Calculated properties

PET-OMat-S (machine-learned potential) run on InGaAs2 [Aem2], -1% uniaxial strain along [001] finished: average volume per atom = 27 Å³ per atom
rev-vdW-DF2 run on tetragonal Al₃HgLa [No. 107] finished: average volume per atom = 22 Å³ per atom
RPBE run on tetragonal CdCaO₂ [No. 123] finished: average volume per atom = 16 Å³ per atom
DFT (PBEsol) run on orthorhombic Ga₂In₂SeTe₃ [No. 25], at a pressure of 3 GPa finished: average volume per atom = 25 Å³ per atom